Computed values

LaYCuGe [Amm2] was studied in GGA-PBEsol (remark: without LO-TO splitting), where its highest Γ-point phonon frequency equals 197 cm⁻¹.
Within HSE06, HfZr3Hg2 [P4mm] (on the lattice of HfZr3Pt2) (remark: without LO-TO splitting) is found to have a highest Γ-point phonon frequency of 249 cm⁻¹.